We ran Stillinger-Weber (force field) on ordered Cd0.75Hg0.25Te (space group Amm2) and found that its largest normal-mode wavenumber at the simulation cell's Brillouin-zone center is 222.9 1/cm and its enthalpy of mixing ΔH_mix from the P42/mnm end members CdTe and HgTe is -0.339 meV/atom.
We ran HSE06 on Mg3NiO4 (space group Pm-3m) (uniaxial strain ε = -1.5% along [110]) and found that its largest normal-mode wavenumber at the simulation cell's Brillouin-zone center is 597.4 1/cm, its largest local magnetic moment (spin contribution) is 1.681 μB, its E_strained − E_unstrained is 2.108 meV/atom and its axial stress under uniaxial loading (tensile positive) is -4.957 GPa.
We ran PBEsol on ordered Zn0.5Cd0.5S0.5Se0.5 (space group Cm) and found that its largest normal-mode wavenumber at the simulation cell's Brillouin-zone center is 299.3 1/cm and its enthalpy of mixing ΔH_mix from the Cm end members Cd2SSe and Zn2SSe is 9.760 meV/atom.
We ran HSE06 on Al2In2P2AsSb (space group P1) and found that its largest normal-mode wavenumber at the simulation cell's Brillouin-zone center is 425.9 1/cm and its enthalpy of mixing ΔH_mix from the I-4 end members In4P2AsSb and Al4P2AsSb is 0.772 meV/atom.
When Rb2Al2SiGe (space group Amm2) is calculated with PET-MAD-S 1.6 (machine-learned potential), the largest normal-mode wavenumber at the simulation cell's Brillouin-zone center is 427.3 1/cm.
We ran r²SCAN on Sr3STe2 (space group C2/m) and found that its largest normal-mode wavenumber at the simulation cell's Brillouin-zone center is 209.3 1/cm.
When AgZnInSe3 (space group P1) is calculated with PBEsol, the largest normal-mode wavenumber at the simulation cell's Brillouin-zone center is 226.8 1/cm.
We ran r²SCAN+D3(BJ) on Bi2S2ICl (space group Pm) and found that its largest normal-mode wavenumber at the simulation cell's Brillouin-zone center is 255.3 1/cm and its enthalpy of mixing ΔH_mix from the P3m1 end members BiSCl and BiSI is 4.825 meV/atom.
When Au2In2TeSe3 (space group P1) is calculated with r²SCAN, the largest normal-mode wavenumber at the simulation cell's Brillouin-zone center is 228.3 1/cm and the enthalpy of mixing ΔH_mix from the P1 end members AuInTe2 and AuInSe2 is 4.579 meV/atom.
We ran r²SCAN on ordered Si0.5Ge0.5O2 (space group Cm) and found that its largest normal-mode wavenumber at the simulation cell's Brillouin-zone center is 1096 1/cm and its enthalpy of mixing ΔH_mix from the I-4 end members SiO2 and GeO2 is 9.887 meV/atom.
When manganese fluorotitanate (space group P-1) is calculated with r²SCAN, the largest normal-mode wavenumber at the simulation cell's Brillouin-zone center is 612.6 1/cm and the largest local magnetic moment (spin contribution) is 4.392 μB.
We ran rVV10 on HfSeS (space group P3m1) and found that its largest normal-mode wavenumber at the simulation cell's Brillouin-zone center is 290.2 1/cm.
When BaMnFeP2 (space group I-4m2) is calculated with PBEsol, the largest normal-mode wavenumber at the simulation cell's Brillouin-zone center is 422.3 1/cm and the largest local magnetic moment (spin contribution) is 0.868 μB.
When aluminium monosulfide (space group C2/m) is calculated with rev-vdW-DF2, the largest normal-mode wavenumber at the simulation cell's Brillouin-zone center is 494.4 1/cm.
We ran r²SCAN+D3(BJ) on RbTaOIBr3 (space group P1) and found that its largest normal-mode wavenumber at the simulation cell's Brillouin-zone center is 563.5 1/cm and its enthalpy of mixing ΔH_mix from the C2 end members RbTaOBr4 and RbTaOI4 is 7.126 meV/atom.
We ran PBEsol on calcium monoselenide (space group F-43m) and found that its largest normal-mode wavenumber at the simulation cell's Brillouin-zone center is 224.8 1/cm.
When Ca2MgTeO6 (space group C2/m) is calculated with r²SCAN, the largest normal-mode wavenumber at the simulation cell's Brillouin-zone center is 765.5 1/cm.
When Li3SbSe4 (space group I-42m) is calculated with PBEsol, the largest normal-mode wavenumber at the simulation cell's Brillouin-zone center is 371.5 1/cm.
When KSrBi (space group P4/nmm) is calculated with r²SCAN, the largest normal-mode wavenumber at the simulation cell's Brillouin-zone center is 148.7 1/cm.
We ran r²SCAN on Ti2HgI3Br (space group Cm) and found that its largest normal-mode wavenumber at the simulation cell's Brillouin-zone center is 282.7 1/cm and its enthalpy of mixing ΔH_mix from the C2/m end members Ti2HgBr4 and Ti2HgI4 is 9.631 meV/atom.
We ran r²SCAN on Rb2CuAgZn2Se4 (space group C2/m) and found that its largest normal-mode wavenumber at the simulation cell's Brillouin-zone center is 310.5 1/cm.
We ran PET-MAD-S 1.6 (machine-learned potential) on ordered Mg0.6Cd0.4 (space group C2/m) and found that its largest normal-mode wavenumber at the simulation cell's Brillouin-zone center is 289.6 1/cm.
We ran WC on La2NbAsO8 (space group I-4m2) and found that its largest normal-mode wavenumber at the simulation cell's Brillouin-zone center is 871.7 1/cm and its enthalpy of mixing ΔH_mix from the I41/amd end members LaNbO4 and LaAsO4 is -0.034 meV/atom.
We ran HSE06 on Mg3O2Se (space group Cc) and found that its largest normal-mode wavenumber at the simulation cell's Brillouin-zone center is 546.1 1/cm.
When BaCd2Sb2 (space group Fmmm) is calculated with MACE-MPA-0 (machine-learned potential), the largest normal-mode wavenumber at the simulation cell's Brillouin-zone center is 133.6 1/cm.
When ZrVBr6 (space group P-31m) (at 1.5 GPa) is calculated with SevenNet-l3i5+D3(BJ) (machine-learned potential), the largest normal-mode wavenumber at the simulation cell's Brillouin-zone center is 280.8 1/cm.
When zinc-blende gallium mononitride (space group F-43m) is calculated with PBEsol, the largest normal-mode wavenumber at the simulation cell's Brillouin-zone center is 668.8 1/cm.
When Cs2AgGaF6 (space group Fm-3m) is calculated with PBEsol, the largest normal-mode wavenumber at the simulation cell's Brillouin-zone center is 495.7 1/cm.
When LaCu2ZnHg (space group F222) is calculated with PET-OMat-S (machine-learned potential), the largest normal-mode wavenumber at the simulation cell's Brillouin-zone center is 208.9 1/cm and the enthalpy of mixing ΔH_mix from the I4/mmm end members LaCu2Zn2 and LaCu2Hg2 is 2.491 meV/atom.
We ran WC on Zr3Se2S (space group R32) and found that its largest normal-mode wavenumber at the simulation cell's Brillouin-zone center is 300.6 1/cm and its enthalpy of mixing ΔH_mix from the P-6m2 end members ZrS and ZrSe is 23.75 meV/atom.
We ran PBEsol on BaSiCl5F (space group I4mm) and found that its largest normal-mode wavenumber at the simulation cell's Brillouin-zone center is 632.9 1/cm.
We ran PBEsol on Sn4PbSeTe4 (space group Cm) (remark: doubtful: differences from other cells or methods may come from unequal k-meshes, smearings or other settings) and found that its largest normal-mode wavenumber at the simulation cell's Brillouin-zone center is 122.8 1/cm.